Computed values

formula & symmetry & functional & result \\
\hline
Cl8 Li2 Th1 & C2/m & r2SCAN+rVV10 shifted to the HSE06 gap & RI (long-wavelength limit) 1.68; optical permittivity ε_opt 2.84; 589 nm refractive index 1.72; Δn(λ → ∞) 0.189; Δn at 589 nm 0.218; Abbe number 31 \\
Cs2 Er1 Pr1 Se4 & P2/m & r2SCAN+rVV10 shifted to the HSE06 gap & RI (long-wavelength limit) 2.29; optical permittivity ε_opt 5.25; 589 nm refractive index 2.45; Δn(λ → ∞) 0.087; Δn at 589 nm 0.125; photon energy hν at the 1 per micron onset of direct absorption 3.05 eV \\
Ge1 La1 N2 & C2/c & r2SCAN shifted to the HSE06 gap & RI (long-wavelength limit) 2.63; optical permittivity ε_opt 6.90; 589 nm refractive index 2.87; Δn(λ → ∞) 0.149; Δn at 589 nm 0.238; photon energy hν at the 1 per micron onset of direct absorption 2.27 eV \\
Ag1 As1 S1 & Pnma & r2SCAN shifted to the HSE06 gap & RI (long-wavelength limit) 3.20; optical permittivity ε_opt 10.2; 589 nm refractive index 3.19; Δn(λ → ∞) 0.239; Δn at 589 nm 0.343; photon energy hν at the 1 per micron onset of direct absorption 0.84 eV \\
CdH2Se2O8 & P21/c & r2SCAN shifted to the HSE06 gap & RI (long-wavelength limit) 1.67; optical permittivity ε_opt 2.80; 589 nm refractive index 1.69; Δn(λ → ∞) 0.037; Δn at 589 nm 0.038; Abbe number 47 \\
Ge2Br3Cl & C2/m & r2SCAN+rVV10 shifted to the HSE06 gap & RI (long-wavelength limit) 2.25; optical permittivity ε_opt 5.08; 589 nm refractive index 2.38; Δn(λ → ∞) 0.187; Δn at 589 nm 0.231; Abbe number 14 \\
SrCa3Cu2O6 & Cm & r2SCAN shifted to the HSE06 gap & RI (long-wavelength limit) 2.11; optical permittivity ε_opt 4.46; 589 nm refractive index 2.24; Δn(λ → ∞) 0.601; Δn at 589 nm 0.833; photon energy hν at the 1 per micron onset of direct absorption 3.47 eV \\
Cd1 F1 P1 Sr1 & P4/nmm & r2SCAN shifted to the HSE06 gap & RI (long-wavelength limit) 2.65; optical permittivity ε_opt 7.01; 589 nm refractive index 3.05; Δn(λ → ∞) 0.156; Δn at 589 nm 0.405; photon energy hν at the 1 per micron onset of direct absorption 2.05 eV \\
Co1 Mg1 O2 & P21/m & r2SCAN+U shifted to the HSE06 gap & RI (long-wavelength limit) 1.91; optical permittivity ε_opt 3.65; 589 nm refractive index 1.95; Δn(λ → ∞) 0.027; Δn at 589 nm 0.033; Abbe number 35 \\
K2Sb(SO4)F3 & P212121 & r2SCAN shifted to the HSE06 gap & RI (long-wavelength limit) 1.59; optical permittivity ε_opt 2.52; 589 nm refractive index 1.61; Δn(λ → ∞) 0.040; Δn at 589 nm 0.045; Abbe number 47 \\
BaCuScTe3 & Cmcm & r2SCAN+rVV10 shifted to the HSE06 gap & RI (long-wavelength limit) 3.00; optical permittivity ε_opt 9.03; 589 nm refractive index 3.67; Δn(λ → ∞) 0.200; Δn at 589 nm 0.803; photon energy hν at the 1 per micron onset of direct absorption 1.28 eV \\
Br4 I1 In5 & C2/m & r2SCAN+rVV10 shifted to the HSE06 gap & RI (long-wavelength limit) 2.76; optical permittivity ε_opt 7.61; 589 nm refractive index 3.35; Δn(λ → ∞) 0.106; Δn at 589 nm 0.333; photon energy hν at the 1 per micron onset of direct absorption 1.36 eV \\
lithium lanthanum tetraphosphate & C2/c & r2SCAN shifted to the HSE06 gap & RI (long-wavelength limit) 1.58; optical permittivity ε_opt 2.50; 589 nm refractive index 1.59; Δn(λ → ∞) 0.028; Δn at 589 nm 0.029; Abbe number 87 \\
Br6 Li1 Mn2 Na1 & R3 & r2SCAN+U+rVV10 shifted to the HSE06 gap & RI (long-wavelength limit) 1.89; optical permittivity ε_opt 3.57; 589 nm refractive index 1.93; Δn(λ → ∞) 0.004; Δn at 589 nm 0.006; Abbe number 29 \\
Cl4 Cu2 Hg1 & P-42m & r2SCAN shifted to the HSE06 gap & RI (long-wavelength limit) 2.21; optical permittivity ε_opt 4.86; 589 nm refractive index 2.42; Δn(λ → ∞) 0.164; Δn at 589 nm 0.480; photon energy hν at the 1 per micron onset of direct absorption 1.48 eV \\
Li1 Te2 Tl1 Zn1 & C2/m & r2SCAN shifted to the HSE06 gap with spin–orbit coupling & RI (long-wavelength limit) 2.98; optical permittivity ε_opt 8.87; 589 nm refractive index 3.70; Δn(λ → ∞) 0.260; Δn at 589 nm 0.478; photon energy hν at the 1 per micron onset of direct absorption 1.86 eV \\
Al1 F6 In1 & C2/m & r2SCAN+rVV10 shifted to the HSE06 gap & RI (long-wavelength limit) 1.45; optical permittivity ε_opt 2.11; 589 nm refractive index 1.46; Δn(λ → ∞) 0.051; Δn at 589 nm 0.052; Abbe number 97 \\
potassium hexafluorotechnetate(IV) & P-3m1 & r2SCAN shifted to the HSE06 gap & RI (long-wavelength limit) 1.54; optical permittivity ε_opt 2.37; 589 nm refractive index 1.55; Δn(λ → ∞) 0.027; Δn at 589 nm 0.028; Abbe number 60 \\
C15H11AgCl3N5O3 & P-1 & r2SCAN+rVV10 shifted to the HSE06 gap & RI (long-wavelength limit) 1.85; optical permittivity ε_opt 3.41; 589 nm refractive index 1.91; Δn(λ → ∞) 0.329; Δn at 589 nm 0.381; Abbe number 16 \\
Fe1 O6 Sb1 Ti1 & P-31c & r2SCAN+U shifted to the HSE06 gap & RI (long-wavelength limit) 2.23; optical permittivity ε_opt 4.96; 589 nm refractive index 2.33; Δn(λ → ∞) 0.095; Δn at 589 nm 0.087; Abbe number 15 \\
Li1 Na3 O6 Te1 Zn1 & C2 & r2SCAN shifted to the HSE06 gap & RI (long-wavelength limit) 1.75; optical permittivity ε_opt 3.06; 589 nm refractive index 1.77; Δn(λ → ∞) 0.045; Δn at 589 nm 0.049; Abbe number 45 \\
O6 Pm2 Rh1 Sc1 & P21/c & r2SCAN shifted to the HSE06 gap & RI (long-wavelength limit) 2.18; optical permittivity ε_opt 4.74; 589 nm refractive index 2.23; Δn(λ → ∞) 0.047; Δn at 589 nm 0.053; Abbe number 30 \\
Mn2 O7 Ta2 & C2/m & r2SCAN+U shifted to the HSE06 gap & RI (long-wavelength limit) 1.92; optical permittivity ε_opt 3.70; 589 nm refractive index 1.96; Δn(λ → ∞) 0.061; Δn at 589 nm 0.069; Abbe number 30 \\
ZrVO4 & C2/m & r2SCAN+U shifted to the HSE06 gap & RI (long-wavelength limit) 2.07; optical permittivity ε_opt 4.27; 589 nm refractive index 2.13; Δn(λ → ∞) 0.165; Δn at 589 nm 0.185; Abbe number 21 \\